Compound, Symmetry, Case, Functional, Remark, ΔEf [eV per atom], experiment
orthorhombic ZrPtGe2, Pmn21, -, PET-MAD-S 1.6 (machine-learned potential), -, -0.60, -
ellisite (Tl3AsS3), R3m, -, WC, -, -0.28, -
NiSn3O4, -, two-dimensional crystal, DFT (PBE), -, -1.09, -
rhombohedral La2YAlO6, R-3, -, DFT (PBEsol), doubtful: it includes the strain energy of another functional's geometry, -3.44, -
rhombohedral ordered Sn0.25Si0.75, R3m, -, PET-OMat-S (machine-learned potential), -, 0.14, -
orthorhombic LaNiPt4, Cmmm, -, DFT (PBEsol), -, -0.65, -
rhombohedral Hf2CoCuGe2, R3m, -, DFT (PBE), doubtful: it includes the strain energy of another functional's geometry, -0.51, -
β-quartz GeO2, P6222, -, DFT (r2SCAN), -, -1.71, "GeO2 (phase not stated): formation enthalpy = -538 kJ/mol, or -1.86 eV/atom (298 K)"
orthorhombic NbMoW2Se8, Pmm2, -, r²SCAN+D3(BJ), -, -0.73, -
rhombohedral Ca3AsPO8, R3m, -, DFT (r2SCAN), -, -2.82, -
CrSiTe3, R-3, "sheet, 1 layer", r²SCAN+rVV10, doubtful: it includes the strain energy of another functional's geometry, -0.25, -
Hf2ZrTaSe8, C2/m, "sheet, 1 layer", rev-vdW-DF2, doubtful: it includes the strain energy of another functional's geometry, -1.14, -